* MnIr5, (010) film, about 11 Å thick, with Rh for the outermost Ir: DFT-r2SCAN magnetic moment per atom 0.49 Bohr magnetons per atom
* CoPt3, film, in (111) orientation,, ~11 Å thick, outermost Co replaced by Zn: HSE03 magnetic moment per atom 0.54 Bohr magnetons per atom
* ZrFe6Ge6 in P6/mmm, (10-11) surface, 3.8 Å film: DFT-PBEsol (remark: not the ground state) magnetic moment per atom 0.77 Bohr magnetons per atom
* rhombohedral Al4Co2Ni (11-20) surface in R3m, No. 160, thickness t = 5.4 Å: DFT-r2SCAN magnetic moment per atom 0.43 Bohr magnetons per atom
* tetragonal ClMoO5PRb (100) surface in P4/nmm, No. 129, thickness t = 6.5 Å: DFT (LDA) magnetic moment per atom 0.11 Bohr magnetons per atom
* CoCu in R-3m, (10-11) surface, 6.4 Å film: HISS (remark: doubtful: the run may have ended in a false, metastable or unconverged electronic or spin state) magnetic moment per atom 0.99 Bohr magnetons per atom
* tetragonal GaMnPd2 in I4/mmm, No. 139: DFT-r2SCAN magnetic moment per atom 1.09 Bohr magnetons per atom
* monoclinic BaCaFeN2 in C2/m, No. 12: DFT-r2SCAN (remark: not the ground state) magnetic moment per atom 0.60 Bohr magnetons per atom
* orthorhombic Co2MoSi3Ti3 (010) surface in Amm2, No. 38, thickness t = 5.4 Å: PBEsol+SOC magnetic moment per atom 0.14 Bohr magnetons per atom
* Co2Pt2Cu in Imm2, (110) surface, 4.3 Å film: DFT-PBEsol magnetic moment per atom 0.89 Bohr magnetons per atom
* CoPd2Ni5 in C2/m: DFT-r2SCAN magnetic moment per atom 0.78 Bohr magnetons per atom
* cubic CuGaHfSc (110) surface in F-43m, No. 216, thickness t = 6.9 Å: DFT-PBEsol magnetic moment per atom 0.00 Bohr magnetons per atom
* cubic CrRh3 (111) surface in Pm-3m, No. 221, thickness t = 4.3 Å: DFT-r2SCAN (remark: doubtful) magnetic moment per atom 0.34 Bohr magnetons per atom
* tetragonal GeLaMn2Si in I4mm, No. 107: DFT-HSE06 magnetic moment per atom 1.51 Bohr magnetons per atom
* CoPdNi2 in R3m, (11-20) surface, 6.4 Å film: DFT-HSE06 (remark: doubtful: the cells may be in different spin or electronic states, so their differences needn't come from the stated change) magnetic moment per atom 1.03 Bohr magnetons per atom
* VCdI4 in C2/m: rVV10 magnetic moment per atom 0.50 Bohr magnetons per atom
* tetragonal Fe2NiW (100) surface in I-4m2, No. 119, thickness t = 7.2 Å: DFT-r2SCAN magnetic moment per atom 1.09 Bohr magnetons per atom
* trigonal Ba2MnSe6Ti in P-3m1, No. 164: DFT-HSE06 magnetic moment per atom 0.30 Bohr magnetons per atom
* Heusler Co2GaMn (110) surface in Fm-3m, No. 225, thickness t = 8.0 Å: vdW-DF-cx magnetic moment per atom 1.07 Bohr magnetons per atom
* BaCuGeSr, film, in (11-20) orientation,, approximately 9 Å thick, indexed in the ordered unit cell, with La on the outermost Ba sites: DFT-PBEsol magnetic moment per atom 0.06 Bohr magnetons per atom
* Hf2Co6B, (111) film, about 9 Å thick (on the ordered crystal's own axes), with Fe for the outermost Co: DFT-HSE06 magnetic moment per atom 1.05 Bohr magnetons per atom
* monoclinic CuO4W (001) surface in P2_1/c, No. 14, thickness t = 5.3 Å: DFT-HSE06 (remark: not the ground state) magnetic moment per atom 0.17 Bohr magnetons per atom
* tetragonal Ge2NpRh2 in I4/mmm, No. 139: r2SCAN+SOC magnetic moment per atom 0.83 Bohr magnetons per atom
* trigonal MnO6Sb2 (11-20) surface in P-31m, No. 162, thickness t = 10.4 Å: DFT-PBEsol magnetic moment per atom 0.53 Bohr magnetons per atom
* Ca2Cr3O8 in C2/m: PBEsol+SOC magnetic moment per atom 0.46 Bohr magnetons per atom
* tetragonal Al5CoCu2Ni2 (110) surface in P4mm, No. 99, thickness t = 4.1 Å: DFT-PBEsol magnetic moment per atom 0.01 Bohr magnetons per atom
* tetragonal CoRh (110) surface in I4_1/amd, No. 141, thickness t = 7.7 Å: r2SCAN+rVV10 magnetic moment per atom 1.57 Bohr magnetons per atom
* rhombohedral ordered CrTa0.5Nb0.5C2 in R-3m, No. 166: DFT-PBEsol magnetic moment per atom 0.39 Bohr magnetons per atom
* TaVRuAl in F-43m: v2-sregTM magnetic moment per atom 0.74 Bohr magnetons per atom
* tetragonal CoPt (100) surface in P4/nmm, No. 129, thickness t = 10.7 Å: HSE12s (remark: doubtful: the cells may be in different spin or electronic states, so their differences needn't come from the stated change) magnetic moment per atom 1.32 Bohr magnetons per atom
* monoclinic MoPt2Se8V in P2, No. 3, freestanding sheet, 1-layer-thick film: DFT-r2SCAN (remark: doubtful) magnetic moment per atom 0.08 Bohr magnetons per atom
* tetragonal GeMn2NV in I4/mcm, No. 140: DFT-PBEsol magnetic moment per atom 0.44 Bohr magnetons per atom